Computed values

Formula & Symmetry & Case & Functional & Result \\
\hline
trigonal InO3Sn & P-31m, No. 162 & - & optPBE-vdW & lowest optical phonon frequency at Γ (imaginary shown as negative) 90.93 cm⁻¹ \\
monoclinic Mn3S2Te2Zn & Pm, No. 6 & +3.6% shear strain between [001] and [010] & HLE16 & net magnetic moment μ 0.00 μ_B/atom \\
Ti6CN5 & R32 & - & PET-OMat-S (machine-learned potential) & K0 246 GPa \\
SmOBr & P4/nmm & - & PBEsol & mean density of states in a window of roughly ±0.4 eV centred on EF 2.244 states/eV per atom; spin polarisation near the Fermi level 100 %; maximum local spin moment 4.975 Bohr magnetons \\
Cu2SnGeP4 & I-4 & - & MACE-MPA-0 (machine-learned potential) & K0 65 GPa \\
orthorhombic Al4Ga2La & Cmmm, No. 65 & - & PBEsol & atomic volume 18.9 Å³ per atom \\
ZnWF6 & R-3 & - & LDA & mean density of states in a window of roughly ±0.2 eV centred on EF 1.724 states/eV per atom \\
TaVGe2Si2 & Amm2 & - & mBEEF & mean density of states in a window of roughly ±0.2 eV centred on EF 0.347 states/eV per atom \\